DFT results

With DFT (LDA), we obtain for monoclinic Ba2SrPbS4 (barium strontium lead sulfide) [P2/m, monoclinic] (remark: doubtful) a harmonic average of the effective mass of holes over crystal directions of 0.579 m0.
With DFT (r2SCAN), we obtain for rhombohedral Na2InBiBr6 (sodium indium bismuth bromide) [R3, rhombohedral] a harmonic average of the effective mass of holes over crystal directions of 0.845 m0, a polycrystalline shear modulus in the Voigt-Reuss-Hill approximation of 5.35 GPa, a modulus of elasticity (Hill average) of 14.54 GPa, an elastic tensor component C11 of 23.64 GPa and an elastic tensor component C12 of 14.62 GPa.
Calculations on tetragonal Ba4SbTe2I [I4/mmm, tetragonal] with mBEEF yield a harmonic average of the effective mass of holes over crystal directions of 0.512 m0.
With SCAN+rVV10, we obtain for Sb2S2Se [R-3m] a harmonic average of the effective mass of holes over crystal directions of 0.579 m0.